Calculated properties

chlorine-terminated silicon (100) (2×1, one chlorine per dimer atom) compared to amorphous SiO₂ with 4.1 OH groups per square nanometer, initial uptake of Si2H6 with no inhibitor, precursor at 10 Pa
functional: transition-state theory on ωB97M-V//r2SCAN+rVV10 (no better than guessing on published processes)
remark: r2SCAN+rVV10 missed its lab check on sticking probabilities; first steps on ideal surfaces, not a film's selectivity; one patch of a glass that a learned potential made; the limits are for a further step that takes 1 s or no time; the slab has a lower form; this approach missed its lab check on selectivity; uptake on Cl-terminated Si is rough
lower bound on log10 of the ratio of the uptake rate on Cl-terminated Si to that on SiO₂ at 400 °C: -6.3
lower bound on log10 of the ratio of the uptake rate on Cl-terminated Si to that on SiO₂ at 500 °C: -5.3
lower bound on log10 of the ratio of the uptake rate on Cl-terminated Si to that on SiO₂ at 600 °C: -4.6
log10 uptake rate ratio (Cl-terminated Si/SiO₂, 400 °C, upper bound): 0.1
log10 uptake rate ratio (Cl-terminated Si/SiO₂, 500 °C, upper bound): 0.2
log10 uptake rate ratio (Cl-terminated Si/SiO₂, 600 °C, upper bound): 0.3